With r²SCAN, we obtain for dissolved Y in nickel disilicide [Fm3̄m] (chemical potentials bounded by the elemental phases or spontaneous vacancy formation, competing compounds not considered) (remark: this method missed its lab check; this route is in doubt) an equilibrium activation energy Q for diffusion via Ni vacancies in the Ni-rich limit, measured from its lowest-energy site of 5.95 eV and an equilibrium Ea for Ni-vacancy-assisted diffusion from the ground-state site, Si-rich of 5.11 eV.